Simulation summary

According to HSE06 ΔSCF on r2SCAN+rVV10 geometries, an N atom (bonded to 2 C and Hf; one of 3 alike) of intact adsorbed Hf(NEtMe)4 on fluorinated (-111) surface of monoclinic HfO2 with 18.3 F atoms per nm² (coverage 0.76 per nm²) (remark: not checked against measurements; the surface is metastable, as it has a lower form; a bond of the surface opens) has a change in N 1s binding energy from its value for N bonded to 2 C and one Hf in tetrakis(ethylmethylamido)hafnium(IV) vapour of 0.98 eV.
At the HSE06 ΔSCF on r2SCAN+rVV10 geometries level, an N atom (in a molecule with no bond to the surface; bonded to 2 C and Si; accepting an H bond from O) of intact adsorbed SiH3(NiPr2) on amorphous InGaZnO4 with 6.9 OH per nm² (coverage 0.86 per nm²) (remark: not checked against measurements; one small patch, and a learned potential made the glass; the surface is metastable, as it has a lower form) shows a N 1s photoelectron binding-energy shift ΔE_b, taking N bonded to 2 C and Si in gaseous SiH3(NiPr2) as zero of -0.24 eV.
According to r2SCAN ΔSCF, the B-Sc pair (B_Al–Sc_Al) in wurtzite AlN (charge 0, atom: N with 1 B at 1.62 Å, 2 Al at 1.91 to 1.92 Å and 1 Sc at 2.08 Å, 1.6 Å from the defect) (remark: such values missed their lab check) has an E_B(N 1s) − E_B(N 1s, perfect crystal) of -0.15 eV, an initial-state contribution to the N 1s core-level shift relative to the perfect crystal of 0.05 eV and a final-state term of the N 1s CLS (referenced to the defect-free bulk) of -0.20 eV.
According to PBEsol ΔSCF on r2SCAN geometries, the In-Si pair (In_Ga–Si_Ga) in wurtzite GaN in P63mc (charge +1, atom: N with 1 Si at 1.76 Å, 2 Ga at 1.99 to 2.00 Å and 1 In at 2.15 Å, 1.8 Å from the defect) (remark: such values missed their lab check) has an E_B(N 1s) − E_B(N 1s, perfect crystal) of 0.68 eV.
According to RPBE ΔSCF on r2SCAN+rVV10 geometries, an N atom (in NH; bonded to H, and to 3 Cu of the surface) of the adsorbed product of the step NH2* → NH* + H* (earlier: NH2 is adsorbed alone) on bare Cu(111) (coverage 1.14 per nm²) (remark: not checked against measurements; the product may have lower forms) has a work-function-corrected N 1s binding energy shift vs. N with 3 bonded H neighbours in NH3 vapour (Φ of the adsorbate-free surface added) of -4.46 eV.
At the r2SCAN ΔSCF on HSE06 geometries level, an N atom (bonded to 3 Si at 1.65 to 1.71 Å; 4.6 Å from the defect's centre; 3.7 Å into the amorphous Si3N4 from the interface at the N face (000-1) of Al0.25Ga0.75N) at an N vacancy (charge -1; 0.8 Å into the Al0.25Ga0.75N from the interface at the N face (000-1) of Al0.25Ga0.75N) in a stack of Si3N4 on polar-face Al0.25Ga0.75N (remark: atoms' shifts narrowly missed their lab check; one small model of the interface; includes this model's interface dipole) shows a N 1s BE shift (reference: mean line position inside defect-free Al0.25Ga0.75N) of -0.50 eV.
According to HSE06 ΔSCF on r2SCAN+rVV10 geometries, an N atom (in C11H24HfN3; bonded to H, 2 C and Hf) of reacted HfCp(NMe2)3 (turned into C11H24HfN3 (with H from the slab, on O)) on β-Si3N4 (0001) facet functionalized with OH at 6.0/nm² and NH at 6.0/nm² (coverage 0.67 per nm²) (remark: not checked against measurements; the surface is metastable, as it has a lower form; other products may be lower) has a nitrogen 1s core-electron binding-energy shift relative to N bonded to 2 C and Hf in gaseous HfCp(NMe2)3, averaged over 3 such atoms of 2.56 eV.
According to r2SCAN ΔSCF on r2SCAN+rVV10 geometries, an N atom (in C7H18NSi, which has no bond to the surface; bonded to H, 2 C and Si; donating an H bond to O) of reacted trimethyl(pyrrolidino)silane (turned into C7H18NSi (with H from the slab, with no bond to the surface)) on hydroxylated anatase TiO2(001), with 4.7 terminal OH per nm² (coverage 0.78 per nm²) (remark: not checked against measurements; the real surface's full reconstruction is left out; other products may be lower) has a core-level N 1s binding-energy shift (relative to N bonded to 2 C and Si in gaseous SiMe3(NC4H8)) of 2.98 eV, an initial-state part of the N 1s shift (relative to N bonded to 2 C and Si in gaseous SiMe3(NC4H8)) of 4.01 eV and a final-state (screening) part of the N 1s shift (relative to N bonded to 2 C and Si in gaseous SiMe3(NC4H8)) of -1.03 eV.
According to HSE06 ΔSCF, an N atom (bonded to 3 Si at 1.72 to 1.79 Å; 4.8 Å from the defect's centre; 5.3 Å into the amorphous Si3N4 from the interface at the N face (000-1) of GaN) at an N vacancy (charge +1; 5.1 Å into the amorphous Si3N4 from the interface at the Ga face (0001) of GaN) in a stack of Si3N4 on polar-face GaN (remark: atoms' shifts narrowly missed their lab check; one small model of the interface; includes a wider rearrangement of the stack; atoms move off their sites; a lower structure may be missing; includes this model's interface dipole) has a N 1s BE shift (reference: mean line position inside defect-free GaN) of 0.22 eV.
According to PBEsol ΔSCF on r2SCAN+rVV10 geometries, an N atom (in C6H18N3Zr; bonded to 2 C and Zr, and to Zn of the surface; one of 2 alike) of the adsorbed product of the step Zr(NMe2)4 → Zr(NMe2)3* + NMe2* on bare wurtzite ZnO(10-10) surface (coverage 0.75 per nm²) (remark: not checked against measurements; the product may have lower forms) has a N 1s core-level shift relative to N bonded to 2 C and Zr in gas-phase Zr(NMe2)4 of 0.85 eV.
At the r2SCAN ΔSCF on r2SCAN+rVV10 geometries level, an N atom (in C12H33HfN4; bonded to 2 C and Hf; N-C 1.47 Å, N-Hf 2.11 Å) of reacted Hf(NEtMe)4 (turned into C12H33HfN4 (with H from the slab, on O)) on hydroxylated bixbyite In2O3(111), with 3.4 bridging OH per nm² (coverage 0.56 per nm²) (remark: not checked against measurements; other products may be lower) shows a change in N 1s binding energy from its value for N bonded to 2 C and one Hf in tetrakis(ethylmethylamido)hafnium(IV) vapour of -0.18 eV, an initial-state contribution to the N 1s core-level shift relative to N bonded to 2 C and Hf in gas-phase Hf(NEtMe)4 of 0.99 eV and a final-state term ΔE_final of the N 1s binding-energy shift from N with 2 C and one Hf as nearest neighbours in Hf(NEtMe)4 vapour of -1.17 eV.
At the r2SCAN ΔSCF on HSE06 geometries level, an N atom (bonded to 3 Ga at 1.92 to 1.93 Å; 2.2 Å from the defect's centre; 6.1 Å into the GaN from the interface at the N face (000-1) of GaN) at a Ga vacancy (charge 0; spin moment 3 μB; 6.1 Å into the GaN from the interface at the Ga face (0001) of GaN) in a stack of Al2O3/GaN(0001) interface (remark: atoms' shifts narrowly missed their lab check; one small model of the interface; the glass has partly ordered; the mean of any spin-split line) shows a defect-induced shift in the N 1s binding energy of the same atom of -1.20 eV.
At the HSE06 ΔSCF level, an N atom (bonded to 1 Si at 1.88 Å and 3 Ga at 1.91 to 1.97 Å; bonded to the added Si; 1.5 Å into the GaN from the interface at the Ga face (0001) of GaN) at a Ga dangling bond (backed by three N) with Si in place of the Ga (charge 0; 0.6 Å into the GaN from the interface at the Ga face (0001) of GaN) in a stack of SiO2 on the polar faces of GaN (remark: atoms' shifts narrowly missed their lab check; one small model of the interface) shows a N 1s BE shift (reference: mean line position inside defect-free GaN) of -0.30 eV.
At the HSE06 ΔSCF on r2SCAN+rVV10 geometries level, an N atom (in C7H11NZr; bonded to 2 C and Zr, and to Zr of the surface) of the adsorbed product of the step O-H* + O-Zr(C5H5)(NMe2)2* → (O)2Zr(C5H5)(NMe2)* + HNMe2 (earlier: ZrCp(NMe2)3 binds at O-H and loses NMe2 as HNMe2) on OH-terminated m-ZrO2(-111) (4.5 bridging OH nm⁻²) (coverage 0.75 per nm²) (remark: not checked against measurements; the product may have lower forms) shows a N 1s chemical shift relative to N bonded to 2 C and Zr in gaseous cyclopentadienyltris(dimethylamido)zirconium, averaged over 3 such atoms of -0.18 eV.
According to HSE06 ΔSCF on r2SCAN+rVV10 geometries, an N atom (in a molecule with no bond to the surface; bonded to 3 Si) of intact adsorbed trisilylamine on amorphous Al2O3 with 7.2 OH per nm² (coverage 0.90 per nm²) (remark: not checked against measurements; one small patch, and a learned potential made the glass; the surface is metastable, as it has a lower form) has a N 1s binding energy shift relative to N bonded to 3 Si in gas-phase SiH3(NSi2H6) of -1.24 eV.
According to HSE06 ΔSCF, an N atom (bonded to 3 Si at 1.68 to 1.86 Å; 2.9 Å from the defect's centre; 6.3 Å into the amorphous Si3N4 from the other interface) at an N vacancy (charge -3; 6.2 Å into the amorphous Si3N4 from the interface) in a stack of SiO2-covered Si3N4 (remark: atoms' shifts narrowly missed their lab check; one small model of the interface; not converged with the cell's size) has a nitrogen 1s binding energy minus its average over the interior of the amorphous Si3N4 lacking the defect of -2.34 eV.
At the RPBE ΔSCF on r2SCAN+rVV10 geometries level, an N atom (bonded to Ta of the surface) of adsorbed atomic N on adsorbate-free cubic-phase TaN(100) with structural distortion (coverage 0.65 per nm²) (remark: not checked against measurements; the thin slab distorts; the surface is metastable, as it has a lower form; the slab is probably too thin, so it may be 0.4 eV off; a bond of the surface opens) shows a work-function-corrected N 1s binding energy shift vs. N with 3 bonded H neighbours in NH3 vapour (Φ of the adsorbate-free surface added) of -7.47 eV.
According to PBEsol ΔSCF on r2SCAN+rVV10 geometries, an N atom (in a molecule with no bond to the surface; bonded to 2 H and C; accepting an H bond from O, donating 2 H bonds to O) of intact adsorbed tBuNH2 on am-SiO2 with a surface OH concentration of 4.1 per nm² (coverage 0.69 per nm²) (remark: not checked against measurements; one small patch, and a learned potential made the glass; the surface is metastable, as it has a lower form; at best metastable, as a reacted form is lower) has a core-level N 1s binding-energy shift (relative to N bonded to 2 H and C in gaseous tBuNH2) of 0.22 eV.
According to HSE06 ΔSCF on r2SCAN+rVV10 geometries, an N atom (in C9H17N2Zr; bonded to 2 C and Zr; one of 2 alike) of the adsorbed product of the step Si-H* + ZrCp(NMe2)3 → Si-Zr(C5H5)(NMe2)2* + HNMe2 on Si0.5Ge0.5(100)-(2×1), with one H on each dimer atom (coverage 0.82 per nm²) (remark: not checked against measurements; one random arrangement of the alloy; the product may have lower forms) has a N 1s chemical shift relative to N bonded to 2 C and Zr in gaseous cyclopentadienyltris(dimethylamido)zirconium, averaged over 3 such atoms of -0.16 eV.
According to PBEsol ΔSCF on r2SCAN+rVV10 geometries, an N atom (bonded to 2 C, and to Al of the surface; one of 2 alike) of intact adsorbed Sn(NMe2)4 on bare Al(111) surface (coverage 0.91 per nm²) (remark: not checked against measurements; partly dissociated, with a bond stretched by over 18%; at best metastable, as a reacted form is lower) has a vacuum-referenced N 1s binding-energy shift (using the adsorbate-free surface work function) relative to N bonded to 2 C and Sn in gaseous Sn(NMe2)4 of -1.29 eV.